Computed values

Compound  Symmetry  Case  Method  Remark  Result
CaCu2P2  P4/nmm  -  rVV10  -  near-Fermi-level density of states (DOS, window half-width ≈ 0.4 eV) 0.311 states/eV per atom
orthorhombic Ta6Cr5Mn(001) slab  Immm  d_slab = 6.5 Å  HSE06  doubtful: it includes the strain energy of another functional's geometry  surface energy 2.05 J m-2
orthorhombic SmOF(100) slab  Pnma  d_slab = 6.1 Å  PBEsol  -  workfunction 4.33 eV
hexagonal CaPt3Al2  P6/mmm  neutral Va_Pt, vs. pure elements, 36 atoms/cell  r2SCAN  -  defect formation energy 2.56 eV
orthorhombic SrSnO3  Imma  Rh_Sn, 12.5% Rh-doped  MS1  -  cell spin magnetic moment 1 μ_B; max. atomic spin moment m_s 0.665 μ_B
Sc3Zr  P4/mmm  (110) surface, 4.5 Å film  r²SCAN+SOC  doubtful: it includes the strain energy of another functional's geometry  surface energy 1.19 J m-2
Ta4Al2CN  P-3m1  (11-20) surface, 6.0 Å film  r²SCAN+SOC  -  near-Fermi-level density of states (DOS, window half-width ≈ 0.2 eV) 0.584 states/eV per atom
2H-YCuO2  -  Ta_Y, site fraction 1/8  r2SCAN  doubtful  cell spin magnetic moment 0.188 μ_B; max. atomic spin moment m_s 0.376 μ_B
triclinic SrTeH2F4  P-1  -  TASK  doubtful  harmonic mean of the directional hole effective masses 0.690 m₀
tetragonal Nb2Co2In(100) slab  P4/mbm  d_slab = 14.0 Å  PBEsol  -  workfunction 4.21 eV
monoclinic Fe4Pt2Pd2Ni  C2/m  -  PET-OMat-S (machine-learned potential)  -  B_0 173 GPa
Ba6Pt2Au  P-31m  neutral Au-on-Pt antisite, 27-atom cell  SG4  -  near-Fermi-level density of states (DOS, window half-width ≈ 0.4 eV) 0.709 states/eV per atom
Cd4ZnS5  I-4  -  PBEsol+D3(BJ)  doubtful: it includes the strain energy of another functional's geometry  heat of formation -0.71 eV atom⁻¹
orthorhombic LaBiTe  Pnma  neutral Bi_Te, vs. pure elements, 24 atoms/cell  PBEsol  -  defect formation energy 1.52 eV
orthorhombic Mg3Y2CuAu  Amm2  -  r2SCAN  -  atomic volume 23.2 Å³/atom
BaLaZn2Si2  P-3m1  Mg substituting for Zn, 1 in 8  vdW-DF2  doubtful: it includes the strain energy of another functional's geometry  energy of substitution 0.38 eV
trigonal HfCo2P2(10-11) slab  P-3m1  d_slab = 13.9 Å  rMS-RPBEl  -  near-Fermi-level density of states (DOS, window half-width ≈ 0.2 eV) 0.844 states/eV per atom
monoclinic Pt7Ag4(001) slab  C2/m  d_slab = 13.4 Å  HSE06  -  near-Fermi-level density of states (DOS, window half-width ≈ 0.2 eV) 0.581 states/eV per atom
Y2Pd3Pt3Si  P1  -  AM05  -  calculated VBM–CBM gap 0.00 eV
rhombohedral Sr2IrZn  R3m  neutral Sr_i, 28-atom host supercell  PBEsol  -  near-Fermi-level density of states (DOS, window half-width ≈ 0.4 eV) 0.616 states/eV per atom
V2ZnN  R-3m  (11-20) surface, 7.1 Å film  SG4  -  workfunction 3.66 eV
monoclinic Mn3FeCo10  Pm  -  PBEsol  -  average distance d_avg from Mn to the 12 nearest atoms 2.434 Å; average distance d_avg from Fe to the 12 nearest atoms 2.434 Å
monoclinic Ba2ZnNAs  P21/m  neutral N_i, 30-atom host supercell  r2SCAN  -  cell spin magnetic moment 1 μ_B; max. atomic spin moment m_s 0.217 μ_B
cubic Fe3Ge  Pm-3m  Zr_Fe, 16.7% Zr-doped  PBEsol  -  near-Fermi-level density of states (DOS, window half-width ≈ 0.4 eV) 0.762 states/eV per atom; spin polarization P close to the Fermi level 16.25 %; cell spin magnetic moment 4.059 μ_B; max. atomic spin moment m_s 2.600 μ_B